First-principles data

Task: estimate the DFT-HSE06 result for AgGe₄Lu₇O₂₀ (P1̄).
Answer: theoretical SOC-corrected band gap 1.89 eV

Q: What does r2SCAN+rVV10 give for KMgNaSe₄Sn (P4̄2c)?
A: The V/N is 25.9 A^3/atom.

Q: What does r2SCAN+rVV10 give for KLa₂Sb₂Te₂Th (R3̄m)?
A: The theoretical electronic band gap is 0.00 eV.

Task: estimate the DFT-PBEsol result for HfLaN₂ (R3̄m).
Answer: bulk modulus B 190 GPa

Q: What does DFT-r2SCAN give for Ni5Sb4O15 (P-3)?
A: The net spin moment is 0.00 μB per atom.

Q: What does r2SCAN+D4 give for ClHNY (R3̄m)?
A: The shear modulus of elasticity is 15 GPa and the tensile modulus is 38 GPa.

Task: estimate the r2SCAN+D4 result for GeSbI (R-3m).
Answer: ρ 5.21 g/cm^3 and ΔE vs. competing phases 115 meV per atom

Q: What does DFT-r2SCAN give for CaCu5-type LaNi₅?
A: The bulk modulus B is 147 GPa.
In experiments on it, the bulk modulus is 127 GPa (hexagonal).

Q: What does DFT-HSE06 give for K2C6ON8 (Fddd)?
A: The theoretical Eg (direct) is 3.37 eV.

Q: What does r2SCAN disordered spins give for Co2Pd2Pt (I4/mmm) (transition: Curie)?
A: The Curie temperature TC in the mean-field approximation from the spin-disordered state is 1012 K.

Task: estimate the HSE06+TS (on r2SCAN+rVV10's structures) result for CsGe₃Ni₃ (P3̄m1) (scheme: MBD-FI, parts: layers) (remark: unreliable with an alkali metal).
Answer: interlayer binding energy at the HSE06+TS level 37.7 meV Å⁻²

Q: What does r2SCAN+U+rVV10 give for CuO₄Se (001) (P1̄)?
A: The surface energy is 0.25 J m⁻².

Q: What does DFT-r2SCAN give for C₂Re₂W (P6₃/mmc)?
A: The E_form is -0.10 eV atom⁻¹.

Task: estimate the DFT-r2SCAN result for Ga₃InO₆ (P1̄).
Answer: ρ 6.13 g/cm^3, ΔE vs. competing phases 12 meV per atom and energy of cohesion 4.81 eV atom⁻¹

Q: What does DFT-r2SCAN give for Sb₂Sc₅Si₂ (Cmce)?
A: The net spin moment is 0.00 μB per atom.

Task: estimate the DFT (LDA) result for Ag₅Mg₃ (P4̄m2).
Answer: ρ 7.64 g/cm^3 and N(EF) 0.31 per eV per atom

Q: What does DFT-r2SCAN give for Ba₇CaO₁₆ (I4̄2m)?
A: The V/N is 16.2 A^3/atom.

Task: estimate the r2SCAN+rVV10 result for Ge₂S₃Sn (Pnma).
Answer: ρ 4.49 g/cm^3, ΔE vs. competing phases 28 meV per atom and energy of cohesion 3.80 eV atom⁻¹

Q: What does DFT-r2SCAN give for C₂PbZr₃ MAX phase?
A: The bulk modulus B is 148 GPa.

Task: estimate the DFT-r2SCAN result for Pd₁₂W (111) (Im3̄).
Answer: surface energy 1.68 J m⁻²

Task: estimate the r2SCAN+rVV10, averaged at 300 K result for FO₄STl (C2/c).
Answer: direction-averaged hole mass 2.76 m_0

Task: estimate the DFT (LDA) result for LaPd₆Sn (Fm3̄m).
Answer: ρ 11.46 g/cm^3 and N(EF) 0.22 per eV per atom

Q: What does DFT-HSE06 give for Al₂O₄Yb (P2₁)?
A: The E_form is -3.11 eV atom⁻¹.

Q: What does DFT-r2SCAN give for HfN₃Ta (011̄2) (R3c)?
A: The surface energy is 1.80 J m⁻².

Q: What does DFT-r2SCAN give for Li₂Nb₄O₁₁ (C2/c)?
A: The ρ is 4.54 g/cm^3, the ΔE vs. competing phases is 47 meV per atom and the energy of cohesion is 6.33 eV atom⁻¹.

Task: estimate the r2SCAN+rVV10 result for Br₂IZr (Pmmn).
Answer: net spin moment 0.00 μB per atom

Q: What does DFT-r2SCAN give for Cu₄MgSc₄Zn (120) (P4/m)?
A: The surface energy is 1.42 J m⁻².

Q: What does DFT-HSE06 give for AgO (I4₁/a)?
A: The theoretical Eg (direct) is 1.13 eV.

Task: estimate the DFT-r2SCAN result for BeGeSr (P6₃/mmc).
Answer: ρ 4.25 g/cm^3, ΔE vs. competing phases 30 meV per atom, energy of cohesion 3.61 eV atom⁻¹ and N(EF) 0.20 per eV per atom

Task: estimate the DFT-HSE06 result for Al₁₂CaO₁₉ (P6₃/mmc).
Answer: theoretical Eg (direct) 6.39 eV

Task: estimate the r2SCAN+rVV10 result for thiospinel CuIr₂S₄ (Fd3̄m).
Answer: shear modulus of elasticity 51 GPa and tensile modulus 135 GPa

Task: estimate the DFT-r2SCAN result for the (20-1) surface of KCr3Ir2S8 (C2/m).
Answer: r2SCAN molecular adsorption energy of H₂ -0.17 eV